First-principles data

GW (G0W0@PBE) predicts that CaO3Ti (P4mm) has a calculated smallest direct gap of 4.715 eV. Experiment gives CaO3Ti (orthorhombic perovskite, Pnma) a smallest direct gap of 3.5 eV (Gamma-Gamma, approximate).
PBEsol predicts that In2NP (R3m) has a density of 5.657 g/cm3, a nearest-neighbor distance averaged over all atoms of 2.267 Å, a lattice constant a of 3.819 Å, a c-axis lattice parameter of 19.14 Å and a mean bond length between the N site and its 4 nearest neighbours of 2.253 Å.
PBE predicts that C2MnNb2 (P4/mbm) has a maximum spin magnetic moment on a single atom of 1.570 μB.
rev-vdW-DF2 gives Re2Se3Te (P3m1) (at 4 GPa) a lattice constant a of 3.263 Å, a c-axis lattice parameter of 12.78 Å, a density of 10.38 g/cm3, a nearest-neighbor distance averaged over all atoms of 2.554 Å and a mean bond length between the Re site and its 6 nearest neighbours of 2.576 Å.
r2SCAN0 gives tetragonal Ba2CoO7Si2 (FM state) a magnetic moment per atom of 0.25 Bohr magnetons per atom.
PBEsol gives In3N4Sc (Pm-3m) ((001) in-plane biaxial strain of -3%) a strain energy per atom of 25.77 meV/atom and an avg. in-plane stress (+ = tension) of -11.88 GPa.
PET-MAD-S 1.6 (machine-learned potential) predicts that NbTi (Pmmn) has a V/N of 17.8 Å³ per atom.
PBEsol predicts that GdZnTl (P63/mmc) has a magnetic moment per atom of 2.45 Bohr magnetons per atom.
LAK gives double perovskite Ba2NbO6Sc a calculated smallest direct gap of 3.210 eV.
PET-OMat-S (machine-learned potential) gives Ga2SeTe (R-3m) ((11-20) in-plane biaxial strain of +1%) a V/N of 24.0 Å³ per atom.
RPBE+D3 gives BeAu4Se6 (R-3m) (remark: doubtful: it includes the strain energy of another functional's geometry) an enthalpy of formation of 0.04 eV atom⁻¹.
PBE+D3(BJ) gives Cu2O4PbSi (Pmmm) a density of 7.912 g/cm3, a nearest-neighbor distance averaged over all atoms of 2.075 Å, a lattice constant a of 2.734 Å, a lattice constant b of 4.594 Å, a c-axis lattice parameter of 7.126 Å and a mean bond length between the Cu site and its 4 nearest neighbours of 2.245 Å.